Computed values

We ran scalar-relativistic r²SCAN on the Ne + Mn system (two neutral atoms in free space) (lowest electronic state found) and found that its energy of the HOMO with the atoms 1.5 Å apart is -4.13 eV, its energy of the HOMO with the atoms 1.6 Å apart is -4.05 eV, its energy of the HOMO with the atoms 1.8 Å apart is -3.99 eV, its energy of the HOMO with the atoms 2 Å apart is -4.02 eV, its energy of the HOMO with the atoms 2.2 Å apart is -4.11 eV and its energy of the HOMO with the atoms 2.4 Å apart is -4.21 eV.

When the S + Mn system (two neutral atoms in free space) (lowest electronic state found) is calculated with scalar-relativistic r²SCAN, the energy of the HOMO with the atoms 0.5 Å apart is -3.64 eV, the energy of the HOMO with the atoms 0.6 Å apart is -4.81 eV, the energy of the HOMO with the atoms 0.7 Å apart is -4.92 eV, the energy of the HOMO with the atoms 0.8 Å apart is -5.20 eV, the energy of the HOMO with the atoms 0.9 Å apart is -4.01 eV and the energy of the HOMO with the atoms 1 Å apart is -4.39 eV.